Computed values

D03 Fe3Al, under an applied pressure of 12 GPa
functional: MEAM (force field)
volume: 11.1 Å³ per atom

FeSb (No. 63), (001) biaxial strain, ε = +1%
functional: DFT (PBEsol)
lattice constant a: 4.005 Å
lattice constant b: 6.880 Å
lattice constant c: 4.943 Å
density: 8.661 g/cm³
mean distance to the nearest neighbour: 2.542 Å
shortest distance from Fe to its first shell of neighbours: 2.472 Å
expt.: unstrained FeSb (hexagonal, P63/mmc): density 8.05 g/cm³ (X-ray diffraction)

ordered In0.5Ga0.5S (No. 160)
functional: DFT-LDA
electron effective mass: 0.13 electron masses

wurtzite Si0.5Ge0.5, under biaxial strain of +2.4% in the (11-20) plane, other dimensions fixed
functional: Tersoff (force field)
lowest optical phonon at the zone centre (negative if imaginary): 126.2 cm⁻¹

MgCdTi4O8 (No. 216)
functional: rSCAN
density of states within about 0.4 eV of the Fermi level: 0.382 states/eV per atom
spin polarisation near the Fermi level: 77.67 %
largest spin moment on one atom: 0.825 μB

TiSi4C5 (No. 160)
functional: DFT (PBE)
computed smallest direct gap: 1.461 eV

NiPt2 (No. 225)
functional: PET-OMat-S (machine-learned potential)
volume: 15.9 Å³ per atom

GaS, 2D form
functional: rSCAN
electron affinity: 3.57 eV

Co2CuPtAl4 (No. 1), under uniaxial strain of +1.6% in the [001] direction, other dimensions fixed
functional: r2SCAN meta-GGA
mean distance to the nearest neighbour: 2.419 Å
shortest distance from Pt to its first shell of neighbours: 2.486 Å
longest distance from Pt to its first shell of neighbours: 3.036 Å

Mn2SeSO8 (No. 38)
functional: r2SCAN meta-GGA
electron effective mass: 0.54 electron masses

Li2NbOsS6 (R3)
functional: SevenNet-0 (machine-learned potential)
remark: without LO-TO splitting
highest zone-center phonon: 429 cm⁻¹

NaH6SeO6F (No. 146)
functional: DFT (PBEsol)
electron effective mass: 0.85 electron masses

PdSe2 (Pa-3), at 3 GPa
functional: AM05
remark: doubtful: it includes the strain energy of another functional's geometry
enthalpy relative to the octahedral (1T) structure: 37.36 meV/atom

BiSb3Pb4O14 (No. 166)
functional: MACE-MPA-0+D3(BJ) (machine-learned potential)
lowest optical phonon at the zone centre (negative if imaginary): -219.2 cm⁻¹

rhombohedral InSe, under uniaxial strain of -3% in the [0001] direction
functional: PBE+D3(BJ)
mean transverse strain: 0.587 %

W2MoO9 (No. 65), under uniaxial strain of +0.75% in the [010] direction
functional: vdW-DF2
remark: doubtful: the gap is so narrow that the bands may be inverted
hole mass (harmonic mean over directions): 1.923 m_e